First-principles data

Calculations on geikielite (magnesium titanate) (No. 148) (-1.2% uniaxial strain parallel to [1-100]) with CHGNet 0.3.0 (machine-learned potential) yield an energy relative to the unstrained cell of 0.829 meV/atom and a uniaxial stress, positive in tension of -2.108 GPa. With DFT-PBEsol, we obtain for BeCdSn2SbAs3 (No. 8) (under biaxial strain of -3.6% in the (001) plane) an energy relative to the unstrained cell of 18.39 meV/atom and a mean in-plane stress, positive in tension of -3.275 GPa. Calculations on zinc-blende aluminum nitride (-2% uniaxial strain parallel to [110]) with MEAM (force field) yield an energy relative to the unstrained cell of 2.765 meV/atom and a uniaxial stress, positive in tension of -4.410 GPa. With DFT (LDA), we obtain for ZnCd2Se3 (P3m1) (-2% uniaxial strain along [0001]) an energy relative to the unstrained cell of 2.428 meV/atom and a uniaxial stress, positive in tension of -1.499 GPa. With r²SCAN+D3(BJ), we obtain for ZrSHCl (No. 160) (+1.2% uniaxial strain parallel to [1-100]) an energy relative to the unstrained cell of 1.226 meV/atom and a uniaxial stress, positive in tension of 1.918 GPa. Calculations on Ga3AlAs2Sb2 (Pmm2) (-0.8% biaxial strain in the (100) plane) with DFT-r2SCAN yield an energy relative to the unstrained cell of 1.417 meV/atom and a mean in-plane stress, positive in tension of -1.109 GPa. Calculations on Gd3ScO (No. 221) (under biaxial strain of +2.4% in the (001) plane) with MACE-MPA-0 (machine-learned potential) (remark: not the ground state) yield an energy relative to the unstrained cell of 8.880 meV/atom and a mean in-plane stress, positive in tension of 2.391 GPa. With DFT-r2SCAN, we obtain for ZrMo2O8 (C2/c) (-2.4% uniaxial strain along [010], other dimensions held) an energy relative to the unstrained cell of 2.965 meV/atom and a uniaxial stress, positive in tension of -3.112 GPa. With MACE-MPA-0 (machine-learned potential), we obtain for Zn4InGaO7 (No. 194) (under biaxial strain of -1.2% in the (0001) plane) an energy relative to the unstrained cell of 2.693 meV/atom and a mean in-plane stress, positive in tension of -2.985 GPa. With DFT-PBEsol, we obtain for Au2Ga2Te3Se (No. 5) (under biaxial strain of -3.6% in the (001) plane) an energy relative to the unstrained cell of 17.33 meV/atom and a mean in-plane stress, positive in tension of -2.749 GPa. With MACE-MPA-0 (machine-learned potential), we obtain for RbLiCd3O4 (No. 8) (+1% [010] uniaxial strain, lateral dimensions fixed) an energy relative to the unstrained cell of 0.490 meV/atom and a uniaxial stress, positive in tension of 0.962 GPa. With DFT-HSE06, we obtain for GaIn3As4 (P-3m1) (+3% shear strain between [1-100] and [0001]) an energy relative to the unstrained cell of 1.229 meV/atom and a shear stress of 0.540 GPa. Calculations on Ba4PbO5 (No. 79) (under biaxial strain of +1% in the (001) plane) with DFT-PBEsol yield an energy relative to the unstrained cell of 1.684 meV/atom and a mean in-plane stress, positive in tension of 1.321 GPa. Calculations on orthorhombic nickel germanide (No. 62) (+3% uniaxial strain parallel to [010]) with r²SCAN+rVV10 (remark: doubtful) yield an energy relative to the unstrained cell of 3.986 meV/atom. Calculations on Ca2PF (No. 59) (under biaxial strain of +2% in the (001) plane) with PBEsol+D3 yield an energy relative to the unstrained cell of 5.442 meV/atom and a mean in-plane stress, positive in tension of 2.044 GPa. With DFT-PBEsol, we obtain for magnesium metastannate (No. 11) (-2.4% uniaxial strain parallel to [010]) an energy relative to the unstrained cell of 5.105 meV/atom and a uniaxial stress, positive in tension of -5.239 GPa. Calculations on Sn5GeSi4C2 (Cm) (-2% biaxial strain in the (001) plane) with PET-MAD-S 1.6 (machine-learned potential) yield an energy relative to the unstrained cell of 9.150 meV/atom and a mean in-plane stress, positive in tension of -3.410 GPa. Calculations on rutile lead dioxide (-1.5% uniaxial strain parallel to [100]) with DFT-PBEsol yield an energy relative to the unstrained cell of 0.523 meV/atom and a uniaxial stress, positive in tension of -0.806 GPa. Calculations on NbIrCo2 (No. 123) (under biaxial strain of -0.8% in the (110) plane) with PET-OMat-S (machine-learned potential) yield an energy relative to the unstrained cell of 2.774 meV/atom and a mean in-plane stress, positive in tension of -4.231 GPa. With DFT (LDA), we obtain for AlAsSiSe (No. 156) (-1% uniaxial strain parallel to [11-20]) an energy relative to the unstrained cell of 0.764 meV/atom and a uniaxial stress, positive in tension of -1.053 GPa. With PET-MAD-S 1.6 (machine-learned potential), we obtain for InAl2N3 (I-4m2) (+3% uniaxial strain along [110], other dimensions held) an energy relative to the unstrained cell of 8.659 meV/atom and a uniaxial stress, positive in tension of 7.697 GPa. With PET-OMat-S (machine-learned potential), we obtain for Cu3Au-type Pd3Sn (under biaxial strain of +1.2% in the (001) plane) an energy relative to the unstrained cell of 2.463 meV/atom and a mean in-plane stress, positive in tension of 1.926 GPa. With SevenNet-0 (machine-learned potential), we obtain for Ca4H6BrCl (No. 12) (under biaxial strain of -0.75% in the (010) plane) an energy relative to the unstrained cell of 0.353 meV/atom and a mean in-plane stress, positive in tension of -0.522 GPa. Calculations on ZnSnP2 (P-4m2) (+2% biaxial strain in the (001) plane, other dimensions held) with MACE-MPA-0 (machine-learned potential) yield an energy relative to the unstrained cell of 8.735 meV/atom and a mean in-plane stress, positive in tension of 2.861 GPa.